DFT results

* wurtzite AlN with Ca on 16.7% of the cation sites and Zr on 16.7% of the cation sites, (0001) film at 0% biaxial strain, one quasi-random Al32Ca8Zr8N48 cell: r²SCAN+rVV10 average Z*_Born(N) for directions perpendicular to c -2.75 e, mean Z*∥(N), parallel to c -2.87 e
* attack of NH3(aq) that breaks the Si–N bond of Si(NHSiH3)2F-NHSiH3 (a cluster representing silicon nitride), 3 further explicit waters, etchant at 1 mol/L, associative path: LC-ωPBE-D3(BJ)/SMD//B3LYP-D4 (remark: this method missed its lab check) complexation free energy at 25 °C (reactant complex minus separated reactants) 29.2 kJ/mol, free energy of TS1 (Si–O formation with H transfer) relative to the isolated reactants at 25 °C 63.9 kJ/mol, G_rel of the 1st intermediate (adduct, T = 25 °C, referenced to separated reactants) 24.1 kJ/mol, ΔG of TS2 vs. separated reactants (H transfer, 25 °C) 41.1 kJ/mol, relative Gibbs energy of the adduct INT2 (25 °C, separated reactants as zero) 18.8 kJ/mol, ΔG(isolated reactants → TS3) at 25 °C with the Si-N bond forming in TS3 78.9 kJ/mol
* dissociation of adsorbed CH2CHCHCH2 into adsorbed CH2CHCHCH and H on Ru(0001): harmonic transition-state theory on optB88-vdW//rev-vdW-DF2 (remark: the same calculation in rev-vdW-DF2 missed its lab check on barriers) base-10 logarithm of the forward reaction rate constant in s⁻¹ at 200 °C 9.9, base-10 logarithm of the forward reaction rate constant in s⁻¹ at 300 °C 10.5, base-10 logarithm of the forward reaction rate constant in s⁻¹ at 400 °C 10.9, log10(k_rev/s⁻¹) at 300 °C, per site at unit coverages 7.3, log10 of the reactive sticking probability at 300 °C 0.0
* amorphous Al2O3 with 7.2 OH/nm², reaction [C2H5O]* + MoO2Cl2 → Cl* + [C2H5O]MoO2Cl at a full inhibitor layer of ethanol (bound by EtOH + OH* → C2H5O* + H2O; 5.4 per nm²), less one molecule per cell,, 1.11 nm² cell, gas at 10 Pa: transition-state theory on r²SCAN+rVV10 (remark: not checked against measurements; one patch of a glass that a learned potential made; the slab has a lower form; with estimated vibrations) activation energy of the reaction from the adsorbed state, from the local Arrhenius slope at 400 °C 0.56 eV, log10(A / s⁻¹) for the reaction from the adsorbed state at 400 °C 13.4, common logarithm of the forward reaction rate coefficient (per second, from the adsorbed state) at 400 °C 9.2, log10 of the back-reaction rate constant in s⁻¹ at 400 °C 10.5, log10 of the reaction probability per surface collision at 400 °C -2.1
* the reaction WHO2Cl* → WO2Cl* + H* on W(110): optB88-vdW//rev-vdW-DF2 (remark: the same calculation in rev-vdW-DF2 missed its lab check) forward barrier Ea,fwd, referenced to the adsorbed reactant 0.06 eV
* gaseous ReCl5, name: rhenium pentachloride: ωB97M-V//ωB97X-D3(BJ) spin multiplicity of the ground state 3
* silicon nitride wet-etch step in which water, aided by H2SO4, cleaves the Si-N bond of the model cluster Si(OH)3-N(SiH3)2 in aqueous solution, 3 further explicit waters, etchant at 1 mol/L, its parts already together, associative path: LC-ωPBE-D3(BJ)/SMD//B3LYP-D4 (remark: this method missed its lab check; ωB97M-V's Si-N barriers are far below those from measured etch rates) free energy of activation ΔG_act (25 °C, max. rise from reactants or any prior minimum) 51.7 kJ/mol, log10 of the Eyring rate constant per bond (s⁻¹) at 25 °C and 1 M preassociated etchant 3.7
* Si0.5Ge0.5(100) (2×1) reconstruction with one H on each atom of the dimers, etch step (*Ge)2(*SiH)GeH + HF(g) + HF(g) → (*Ge)2(*SiH)GeF + HF(g) + H2(g) (HF replacing H, with a second HF as the proton's relay), 1.22 nm² cell: r²SCAN+rVV10 (remark: one random arrangement of the alloy) length of the newly formed Ge-F bond in the product 1.76 Å
* Si (space group Fd-3m), 90° Shockley partial, Burgers vector 1/6⟨112⟩, line along ⟨110⟩, glide plane (111), core structure: glide set, with the double-period reconstruction, dipole array with cores 19 Å apart: r2SCAN (remark: the same calculation in HSE06 missed its lab check) highest occupied level relative to the bulk VBM (bulk band gap 0.77 eV) 0.07 eV, LUMO energy above the bulk valence-band edge, with a bulk bandgap of 0.77 eV 0.59 eV
* polar orthorhombic (Pca21) HfO2 with Ce on 3.12% of the cation sites, stress-free, one quasi-random Hf31CeO64 cell, lowest unconstrained path found for polarization reversal in 32 formula units: LDA (remark: not checked against measurements) transition-state energy for polarization switching, relative to the initial polar state 60.4 meV per formula unit
* rutile MgF2 (space group P42/mnm), Mo on Mg's site: HSE06 (remark: less sure for a partly filled d or f shell; a charge may not be stable; the host's gap may be too narrow) (0/-2) thermodynamic transition level above the valence band edge 9.43 eV, (0/-2) thermodynamic transition level below the conduction band edge 0.03 eV
* pristine (0001) facet of β-phase Si3N4, N atom (in C2H6N; bonded to 2 C, and to Si of the surface) of the adsorbed product of the step SiMe3(NMe2) → SiMe3* + NMe2*, coverage 0.67 per nm²: HSE06 ΔSCF on r²SCAN+rVV10 geometries (remark: its lab check passed, but had no case like this; the surface is metastable, as it has a lower form; the product may have lower forms) N 1s XPS binding energy referred to the vacuum level of the surface before adsorption and calibrated to a single measured peak 403.78 eV, nitrogen 1s core-electron binding energy shift (ΔCEBE) from the same level in the substrate 1.12 eV
* HfCl4 on C-type (bixbyite) Y2O3(111) after fluorination to 9.3 F per square nanometre, coverage 0.52 per nm², intact: rev-vdW-DF2//r²SCAN+rVV10 (remark: not checked against measurements; one of several forms of this termination) energy of adsorption, negative when adsorption is favorable -2.22 eV
* OH-terminated α-cristobalite SiO2(101) bearing 4.9 single Si–OH groups per square nanometer, Cl atom (in Cl4Ta; bonded to Ta) of the adsorbed product of the step O-H* + TaCl5 → O-TaCl4* + HCl, coverage 0.61 per nm²: PBEsol ΔSCF on r²SCAN+rVV10 geometries (remark: not checked against measurements; the product may have lower forms) ΔEB(Cl 2p3/2) vs. the mean for inequivalent Ta-bound Cl in TaCl5(g) -0.63 eV
* bare TiN(100) versus amorphous Al2O3 with 7.2 OH per nm², initial uptake of bis(cyclopentadienyl)dihydridomolybdenum with no inhibitor, precursor at 10 Pa: transition-state theory on rev-vdW-DF2//r²SCAN+rVV10 (no better than guessing on published processes) (remark: this method missed its lab check on sticking probabilities; first steps on ideal surfaces, not a film's selectivity; one patch of a glass that a learned potential made; the slab has a lower form; this approach missed its lab check on selectivity; uptake on TiN(100) may be too high) decades of uptake selectivity, TiN(100) over Al2O3, at 150 °C 12.2, decades of uptake selectivity, TiN(100) over Al2O3, at 250 °C 10.7
* amorphous In-Ga-Zn oxide (In:Ga:Zn = 1:2:1), O atom (bonded to 1 In and 2 Ga at 1.86 to 2.06 Å), defect-free, quenched sample 3: LAK on r²SCAN geometries (remark: such values missed their lab check; a learned potential made the glass) ¹⁷O C_Q 5.06 MHz